With r²SCAN on r²SCAN+rVV10 geometries, we obtain for a Si atom (in C4H12NSi; bonded to 2 H and N, and to O of the surface) of the adsorbed product of the step O-H* + SiH2(NHtBu)2 → O-SiH2(NHtBu)* + tBuNH2 on am-SiO2 with a surface OH concentration of 4.1 per nm² (coverage 0.69 × 10¹⁴ cm⁻²) (remark: one small patch, and a learned potential made the glass; the surface is metastable, as it has a lower form; the product may have lower forms) a ground-state q_Bader(Si) of 2.89 e, a Q_Bader of Si (final state, incl. core-hole charge) of 2.56 e and a Bader electron gain ΔN of the adsorbate in response to core ionization (overestimates the transferred charge) of 0.23.
With r²SCAN on r²SCAN+rVV10 geometries, we obtain for a Si atom (bonded to H and 3 N) of intact adsorbed SiH(NMe2)3 on (111)-oriented CoSi2 with a bare surface ending in the atomic planes Si, Co, Si (coverage 0.91 × 10¹⁴ cm⁻²) (remark: at best metastable, as a reacted form is lower; the hole is probably overscreened in this small cell) a Q_Bader of Si (final state, incl. core-hole charge) of 2.41 e and a Bader electron gain ΔN of the adsorbate in response to core ionization (overestimates the transferred charge) of 0.52.
Calculations on a Si atom (in F3Si; bonded to 3 F, and to N of the surface) of reacted SiF4 (split into F3Si (on N) and F (on Si)) on a-Si3N4 with 4.3 NH2/nm² and 4.3 NH/nm² (coverage 0.86 × 10¹⁴ cm⁻²) with r²SCAN on r²SCAN+rVV10 geometries (remark: one small patch, and a learned potential made the glass; the surface is metastable, as it has a lower form; other products may be lower) yield a ground-state q_Bader(Si) of 3.21 e, a Q_Bader of Si (final state, incl. core-hole charge) of 3.44 e and a Bader electron gain ΔN of the adsorbate in response to core ionization (overestimates the transferred charge) of 0.41.
Calculations on a S-on-C substitution (S_{C}) in 4H-silicon carbide (space group P6_3mc, no. 186) (4H polytype, charge +2, on the C site with 4 Si at 1.88 to 1.90 Å, atom: Si with 3 C at 1.83 to 1.84 Å and 1 S at 2.18 Å, 2.2 Å from the defect) with r2SCAN yield a Si Bader charge q (ground state) of 2.72 e and a shift in the QTAIM atomic charge of Si from its value in the defect-free crystal of -0.02 e.
Calculations on a Si atom (in SiH3; bonded to 3 H, and to Si of the surface) of reacted Si2H6 (split into SiH3 (on Si) and H4OSi (with OH from the slab, with no bond to the surface)) on Si(100)-(2×1) with one OH and one H coadsorbed on each dimer in a non-alternating arrangement along the row (coverage 0.85 × 10¹⁴ cm⁻²) with r²SCAN on r²SCAN+rVV10 geometries (remark: other products may be lower) yield a ground-state q_Bader(Si) of 1.95 e, a Q_Bader of Si (final state, incl. core-hole charge) of 0.87 e and a Bader electron gain ΔN of the adsorbate in response to core ionization (overestimates the transferred charge) of 0.86.
With r²SCAN on r²SCAN+rVV10 geometries, we obtain for a surface Si atom (bonded to 4 Ni and Si, and to Si of the adsorbate; 0.1 Å above the adsorbate-free surface's top heavy atom) beside reacted SiCl4 (split into Cl3Si (on Ni and Si) and Cl (on Si)) on clean (010)-oriented NiSi surface (Pnma convention, b shorter than a and c) (coverage 0.89 × 10¹⁴ cm⁻²) (remark: the thin slab distorts; the surface is metastable, as it has a lower form; other products may be lower) a ground-state q_Bader(Si) of 0.51 e and a Q_Bader of Si (final state, incl. core-hole charge) of -0.72 e.